{"formula": "trigonal S3 Se5 Sn1 W3", "sg": "P3m1", "xc": "r2SCAN+D3(BJ)", "ΔEf [eV/atom]": -0.53}
{"formula": "tetragonal ordered Cd0.6Hg0.4S0.8Se0.2", "sg": "I-4m2", "xc": "r²SCAN", "ΔEf [eV/atom]": -0.56}
{"formula": "tetragonal Ta1 W8", "sg": "I4/mmm", "xc": "LDA", "remark": "doubtful: it includes the strain energy of another functional's geometry", "ΔEf [eV/atom]": -0.03}
{"formula": "tetragonal lithium hexafluorotantalate", "sg": "P4_2/mcm", "xc": "HSE06", "ΔEf [eV/atom]": -3.30}
{"formula": "tetragonal Au4 Ga1 Mg3", "sg": "P4/mmm", "xc": "r²SCAN", "ΔEf [eV/atom]": -0.48}
{"formula": "trigonal C6 Si2 V3 W1", "sg": "P3m1", "xc": "MACE-MPA-0 (machine-learned potential)", "ΔEf [eV/atom]": 0.06}
{"formula": "triclinic Bi2 Cs1 O5 Rb1", "sg": "P1", "xc": "WC", "remark": "doubtful: it includes the strain energy of another functional's geometry", "ΔEf [eV/atom]": -1.30}
{"formula": "tetragonal Ag3 Ti1 Zr2", "sg": "P4/mmm", "xc": "r²SCAN", "ΔEf [eV/atom]": 0.03}